Computed values

amorphous InGaZnO4 quenched at 270 K/ps, In atom (bonded to 4 O; to 5 O without the defect; 2.55 Å from the defect) at an O vacancy (charge 0; the missing O was bonded to 1 In and 2 Zn; nearest metals Zn at 1.7 Å, Zn at 1.7 Å, In at 2.5 Å, Ga at 3.6 Å and Zn at 3.6 Å) by HSE06 on r²SCAN geometries (remark: such values missed their lab check, which had only other elements; a learned potential made the glass) → C_Q (e²qQ/h) of ¹¹⁵In -341 MHz